Computed values

Within rev-vdW-DF2, the band of the C-C stretch of CH3 bonded to C (mixed with the C-C stretch of CH2 bonded to C and Si; one mode per cell) at the reacting site after the step O-H* + Si(nPr)Cl3 → O-Si(nPr)Cl2* + HCl on amorphous SiO2 with 4.1 OH per nm² (1.5 nm² cell) (remark: such values missed their lab check in r2SCAN+rVV10; one small patch, and a learned potential made the glass; the product may have lower forms) is found to have a harmonic frequency ω of 1021 cm^-1.